{"formula": "Ga8P2As4BiSb", "sg": "I-42m", "xc": "optB88-vdW", "remark": "doubtful: it includes the strain energy of another functional's geometry", "energy of mixing from Ga4PAs2Sb and Ga4PAs2Bi in the P-4m2 structure [meV/atom]": 1.241}